Q: What does r2SCAN+rVV10 give for the etch step (*O)3Si(NH2) + HF(g) + H2O(g) → (*O)3SiF + H2O(g) + NH3(g) (HF replacing NH2, with H2O as the proton's relay) on OH-terminated SiO<sub>2</sub>(101) (α-cristobalite, single silanols, 4.9 OH nm⁻²) (1.63 nm² cell) (remark: this method missed its lab check on barriers; a higher saddle may lie on the way; a proton is already shared or passed in the adsorbed state; other bonds change too)?
A: The activation barrier relative to the adsorbed reactants is 0.75 eV.

Q: What does r2SCAN+rVV10 give for the etch step (*Ge)2GeBr2 + HCl(g) → (*Ge)GeBr2Cl + *GeH (HCl breaking the Ge-Ge back bond; once the site has reacted with 1 Br2) on (111) surface of germanium with one Br atop every top-layer Ge atom (1.25 nm² cell) (remark: this method missed its lab check on barriers; a barrierless path may exist; a higher saddle may lie on the way; an adsorbed atom starts beneath the surface; includes the strain of a crowded layer; other bonds change too; the path was followed in a higher electronic state; the saddle covers only a later part of the step)?
A: The E<sub>a</sub> from the initial state of the path is 1.00 eV and the relative energy of the transition state, with the separated reactants as zero is -0.84 eV.